Simulation summary

NH2NH(ads) on Ru(10-15) at a preadsorbed dmpd coverage of 1.2 nm⁻², 1.69 nm² cell, dmpd: 2,4-dimethylpentadienyl | r2SCAN+rVV10//rev-vdW-DF2 (remark: the same calculation in rev-vdW-DF2 missed its lab check on clean surfaces; the clean surface was searched harder than the layer; the clean surface's cell may differ in width) | shift in adsorption energy vs. the clean surface (positive if weaker): 0.31 eV
CH3CH2I on rhodium(111) with a Me-amd precoverage of 2.5 per nm², 1.57 nm² cell, Me-amd: N,N'-dimethylacetamidinate | RPBE//rev-vdW-DF2 (remark: the same calculation in rev-vdW-DF2 missed its lab check on clean surfaces; the clean surface's cell may differ in width) | shift in adsorption energy vs. the clean surface (positive if weaker): 0.79 eV